{"compound": "wurtzite GaN", "space_group": "P63mc", "system": "Al on Ga's site next to interstitial N, charge +3, C3v symmetry", "method": "PBEsol at r2SCAN's lattice", "bond length r(N–N) in the defect center (72-site supercell, one k point) [Å]": 1.136, "mean Al–N distance over 4 neighbors of the defect Al atom in a 72-site cell with one k-point [Å]": 1.876}